antifluorite lithium oxide by r2SCAN+rVV10 -> G 77 GPa, modulus of elasticity 179 GPa [experiment: Young's modulus = 140 GPa (ceramic)]
CuInGeS4 (I-4) by r2SCAN meta-GGA -> G 23 GPa, modulus of elasticity 58 GPa